DFT results

r2SCAN with HSE06 band edges predicts that interstitial Zr in monoclinic ZrO2 (space group P21/c) (remark: further charges may be stable) has a (1+/0) charge transition level above the VBM of 4.36 eV and a (1+/0) charge transition level below the CBM of 0.84 eV.